Computed values

Calculations on Pd₈InGa₂ in #71 with DFT-r2SCAN yield a Ga 4s electron count per atom (filled states) of 1.2, a mean energy of the filled gallium 4s states measured from the Fermi level of -6.93 eV, a Ga 4p electron count per atom (filled states) of 2.0 and a mean energy of the filled gallium 4p states measured from the Fermi level of -3.62 eV.
With r2SCAN+rVV10, we obtain for Y6GeSb3Se2 in C2/m a Sb 5s electron count per atom (filled states) of 1.5, a mean energy of the filled antimony 5s states measured from the Fermi level of -9.59 eV, a Sb 5p electron count per atom (filled states) of 3.9, a mean energy of the filled antimony 5p states measured from the Fermi level of -2.65 eV, a Se 4p electron count per atom (filled states) of 4.7 and a mean energy of the filled selenium 4p states measured from the Fermi level of -4.64 eV.
With DFT-r2SCAN, we obtain for Rb2GeO2S in P-1 an O 2p electron count per atom (filled states) of 5.1, a band center ε_2p − E_VBM of occupied O states of -2.21 eV, a S 3p electron count per atom (filled states) of 5.0 and a band center ε_3p − E_VBM of occupied S states of -0.94 eV.
With r2SCAN+rVV10, we obtain for C₁₂H₁₂Cl₂N₂Pt in #15 a C 2p electron count per atom (filled states) of 2.8, a band center ε_2p − E_VBM of occupied C states of -5.16 eV, a Cl 3p electron count per atom (filled states) of 5.5 and a band center ε_3p − E_VBM of occupied Cl states of -1.95 eV.
With DFT-r2SCAN, we obtain for Zr₆AgIn₅ in #65 an In 5p electron count per atom (filled states) of 2.3 and a mean energy of the filled indium 5p states measured from the Fermi level of -2.67 eV.
With DFT-r2SCAN, we obtain for V₃Fe₂ in #123 a V 3d electron count per atom (filled states) of 4.0, a mean energy of the filled vanadium 3d states measured from the Fermi level of -2.00 eV, a Fe 3d electron count per atom (filled states) of 6.7 and a mean energy of the filled iron 3d states measured from the Fermi level of -2.98 eV.
Calculations on antifluorite potassium hexachloroplatinate with r2SCAN+rVV10 yield a K 3p electron count per atom (filled states) of 6.0, a band center ε_3p − E_VBM of occupied K states of -11.57 eV, a Pt 5d electron count per atom (filled states) of 8.0, a band center ε_5d − E_VBM of occupied Pt states of -3.30 eV, a Cl 3p electron count per atom (filled states) of 5.4 and a band center ε_3p − E_VBM of occupied Cl states of -1.75 eV.
With r2SCAN+rVV10, we obtain for LiSH·H₂O in #12 an O 2p electron count per atom (filled states) of 5.1, a band center ε_2p − E_VBM of occupied O states of -4.86 eV, a H 1s electron count per atom (filled states) of 0.5, a band center ε_1s − E_VBM of occupied H states of -6.47 eV, a S 3p electron count per atom (filled states) of 4.9 and a band center ε_3p − E_VBM of occupied S states of -1.17 eV.